Calculated properties

| crystal | space group | case | functional | theoretical bandgap energy [eV] |
|---|---|---|---|---|
| La2Fe2CoPtB4 | C222 | +0.75% uniaxial strain along [001] | HSE06 | 0.00 |